Calculated properties

We ran PBE on Gd₂CuSi [Fm3̄m, cubic] and found that its E_form is -0.44 eV/atom.

We ran r2SCAN on MnCrSe₂Br [Pnma, orthorhombic] and found that its E_form is -0.92 eV/atom.

We ran r2SCAN on NiSnTe [Pmn2₁, orthorhombic] and found that its E_form is -0.24 eV/atom.

When BaCu₆S₄ [I4/mmm, tetragonal] is calculated with r2SCAN, the E_form is -0.57 eV/atom.